{"formula": "wurtzite GaN co-doped with Be (16.7% of cation sites) and Sn (16.7% of cation sites)", "case": "σ = 0, Ga32Be8Sn8N48 SQS (one configuration), homogeneous P reversal, wurtzite → h-BN-like → inverted wurtzite", "xc": "LDA", "remark": "not checked against measurements", "barrier height for polarization switching [meV per formula unit]": 397.5, "ΔE(reversed − initial), same dopant site occupancy [meV per formula unit]": 0.8, "spontaneous polarization Ps (half the switched charge along c) [μC/cm²]": 136.2}
{"formula": "polar orthorhombic (Pca21) HfO2 with Lu on 6.25% of the cation sites and Nb on 6.25% of the cation sites", "case": "stress-free, one quasi-random Hf28Lu2Nb2O64 cell, uniform polarization reversal through the tetragonal structure", "xc": "PBEsol", "remark": "not checked against measurements", "barrier height for polarization switching [meV per formula unit]": 68.3, "ΔE(reversed − initial), same dopant site occupancy [meV per formula unit]": -2.2, "spontaneous polarization Ps (half the switched charge along c) [μC/cm²]": 54.6}